[PET-MAD-S 1.6 (machine-learned potential)] Ca2BN2F in Pnma, (001) surface, 9.9 Å film: E_surf = 0.88 J/m2
[TM] Au₈Ag₃In₂(110) surface in Cmmm, 21.0 Å slab (remark: doubtful: it includes the strain energy of another functional's geometry): E_surf = 1.02 J/m2
[r2SCAN+rVV10] Zr₈N₂O(010) surface in C2/m, 3.8 Å slab: E_surf = 2.33 J/m2
[GGA-PBEsol] MgScHf(100) surface in P4/nmm, 6.3 Å slab: E_surf = 1.45 J/m2
[r²SCAN] thallium hexafluorogermanate(110) surface in Fm3̄m, 6.0 Å slab: E_surf = 0.14 J/m2
[GGA-PBEsol] GaBP₂(112̄0) surface in P3m1, 8.7 Å slab: E_surf = 0.49 J/m2
[LAK] SrS3 in Aea2, (010) surface, 16.1 Å film (remark: doubtful: it includes the strain energy of another functional's geometry): E_surf = 0.37 J/m2
[PET-OMat-S (machine-learned potential)] BaRu₂Ge₂(010) surface in Fddd, 15.7 Å slab: E_surf = 1.27 J/m2
[GGA-PBEsol] Hf₆CN₅(100) surface in C2/m, 13.5 Å slab: E_surf = 1.56 J/m2
[PET-OMAD-S (machine-learned potential)] MgSc2N in P63/mmc, (10-10) surface, 8.3 Å film: E_surf = 1.34 J/m2
[rev-vdW-DF2] Sr₃Rh₄Zn₂(110) surface in C2/m, 8.0 Å slab (remark: doubtful: it includes the strain energy of another functional's geometry): E_surf = 1.11 J/m2
[SOGGA] Ba₂Bi₂S₅(110) surface in C2/m, 9.7 Å slab (remark: doubtful: it includes the strain energy of another functional's geometry): E_surf = 0.40 J/m2
[LDA (VWN)] Ca₂BiAs(110) surface in P4/mmm, 12.5 Å slab (remark: doubtful: it includes the strain energy of another functional's geometry): E_surf = 0.63 J/m2
[GGA-PBEsol] YNiSiN in P4/nmm, (100) surface, 7.2 Å film: E_surf = 1.87 J/m2
[HSE] Cd₂Hg₂STe₃(010) surface in Cm, 9.0 Å slab (remark: doubtful: it includes the strain energy of another functional's geometry): E_surf = 0.16 J/m2
[GGA-PBEsol] In₃AsS₃(010) surface in Cm, 8.1 Å slab: E_surf = 0.38 J/m2
[BEEF-vdW] Rh₅Cu(010) surface in C2/m, 7.5 Å slab (remark: doubtful: it includes the strain energy of another functional's geometry): E_surf = 2.16 J/m2
[GGA-PBEsol] In2Al3P3As2 in Imm2, (100) surface, 8.1 Å film: E_surf = 0.76 J/m2
[GGA-PBEsol] BaAuSbSe₃(010) surface in P2₁/m, 6.1 Å slab: E_surf = 0.46 J/m2
[r²SCAN] ScHfRhCo in F-43m, (110) surface, 8.9 Å film: E_surf = 1.89 J/m2
[vdW-DF3-opt1] Zr₂NiCu(001) surface in P2₁/m, 5.9 Å slab (remark: doubtful: it includes the strain energy of another functional's geometry): E_surf = 2.21 J/m2
[EAM (force field)] FeCoPt₂(110) surface in Pmmm, 4.3 Å slab (remark: doubtful): E_surf = 2.44 J/m2
[MACE-MPA-0 (machine-learned potential)] RhAl₈(100) surface in I4/mmm, 12.6 Å slab: E_surf = 0.92 J/m2
[HSE] D019 Ti₃Sn(101̄0) surface in P6₃/mmc, 10.1 Å slab (remark: doubtful: it includes the strain energy of another functional's geometry): E_surf = 1.75 J/m2